Computed values

At the DFT (PBEsol) level, PuOCl (100) (P4/nmm) (9.8 Å film) (remark: doubtful) shows a DOS within ~0.2 eV of EF of 2.001 states/eV per atom and a spin polarization near EF of 100 %.
According to DFT-LDA, intermetallic MgIrRhAl (110) (F-43m) (4.3 Å film) has a DOS within ~0.2 eV of EF of 1.118 states/eV per atom.
At the HSEsol level, the (11-20) surface of TiIrGe (P-6m2) (6.4 Å film) shows a DOS within ~0.2 eV of EF of 0.477 states/eV per atom.
At the HISS level, a (110)-oriented surface of Rb3As2 (rubidium arsenide) (C2/c) (6.3 Å film) shows a DOS within ~0.2 eV of EF of 0.508 states/eV per atom.
At the r²SCAN+SOC level, intermetallic CaPtSn (P-62m) shows a DOS within ~0.2 eV of EF of 0.404 states/eV per atom.
At the rVV10 level, intermetallic RuCuZn2 (110) (Fm-3m) (8.3 Å film) (remark: doubtful: the average over energy may be far from the value at the Fermi level itself, and can even change the other way) shows a DOS within ~0.2 eV of EF of 0.529 states/eV per atom.
At the DFT (r2SCAN) level, intermetallic Sr4IrAu (101) (P4/mmm) (12.7 Å film) shows a DOS within ~0.2 eV of EF of 0.458 states/eV per atom.
At the HSE12 level, the (110) surface of D03 Ta3W (Fm-3m) (6.9 Å film) shows a DOS within ~0.2 eV of EF of 0.905 states/eV per atom.